DFT results

LDA predicts that N substituting for O (next to 2 Bi and 1 In) in InBiO4 [Cmmm] (1 in 16) has a net spin magnetization integrated over the cell of 0.991 Bohr magnetons and a largest local spin magnetic moment μ_spin of 1.014 Bohr magnetons. PET-OMat-S+D3(BJ) (machine-learned potential) predicts that a Cu dopant on a Mg site in MgCd2HgS4 [I-42m] (1 of 4 replaced) has a ΔE_sub of 2.93 eV. PET-MAD-S 1.6 (machine-learned potential) gives a Si dopant on a Sb site in Mo5Sb4 [I4/m] (1 of 12 replaced) a ΔE_sub of -0.38 eV. HSE06+D3(BJ) predicts that In8Te4Se3S [P3m1] has a computed maximum gap around the Fermi energy of 0.770 eV and a computed occupied-unoccupied gap of 0.770 eV. SG4 predicts that LaCuNiGe2 (100) [I-4m2] (film thickness 4.2 Å) (remark: doubtful) has a near-Fermi-level density of states (DOS, window half-width ≈ 0.2 eV) of 0.766 states/eV per atom. r2SCAN predicts that a Hf dopant on a Zr site (18-fold site) in Zr2Ru12Si7 [P-6] (1 of 4 replaced) has a ΔE_sub of 0.33 eV. r2SCAN+D3(BJ) gives an isolated sheet of Mo2SeTe3 [Pm] (3 ML) (remark: doubtful) a workfunction of 4.52 eV. LDA gives a neutral Rh-site vacancy (site 2 of 3) in Sr2Rh4BiSb3 [C222] (pure-element reservoirs, 30-atom supercell) (remark: doubtful: it includes the strain energy of another functional's geometry) a formation energy of 0.57 eV. PBEsol gives a S dopant on a Se site in Ba2Ag2NiO2Se2 [I4/mmm] (1 of 8 replaced) a ΔE_sub of -0.11 eV. CHGNet 0.3.0 (machine-learned potential) gives Zn2CdO3 [Cmc21] a B_0 of 111 GPa. PET-OMat-S+D3(BJ) (machine-learned potential) predicts that Ba2CaAlGaP4 [Cm] has a S-wave velocity of the polycrystalline material of 2.713 km/s and a Debye temperature from elastic wave velocities of 309.6 K. HSE12s predicts that a (10-10) film of RhIn2 (about 13 Å thick, with Al for the outermost In) has a near-Fermi-level density of states (DOS, window half-width ≈ 0.2 eV) of 0.341 states/eV per atom.